First-principles data

According to HSE06 hybrid DFT, LuHfN$_{2}$Cl (P3m1) has a calculated band gap of 3.11 eV.

At the DD-RSH-CAM level, K2P3 (Fmmm) shows a calculated band gap of 1.90 eV.

According to DFT (PBEsol), LuB2C2 (Pbam) has a calculated band gap of 0.00 eV. Experimentally, LuB2C2 (phase not stated) has a band gap of 0 eV (a metal, no gap).

According to HSE06 hybrid DFT, calcium carbide (CaC$_{2}$) (I4/mmm) has a calculated band gap of 2.54 eV.

At the DFT (PBE) level, tetragonal CsZn2F5 (I41md, No. 109) shows a calculated band gap of 3.35 eV.

According to HSE06 hybrid DFT, CaY2ThTe6 (C2/m) has a calculated band gap of 1.72 eV.

According to r2SCAN meta-GGA, lutetium oxyfluoride (LuOF) (F$\bar{4}$3m) has a calculated band gap of 5.85 eV.

At the HSE06 hybrid DFT level, Cu$_{2}$MnGeTe$_{4}$ (I$\bar{4}$) shows a calculated band gap of 0.70 eV.